First-principles data

shandite-type Ni3Sn2S2 [R-3m] was studied in PBE, where its electronic density of states near the Fermi level (within about 0.2 eV) equals 0.499 states/eV per atom.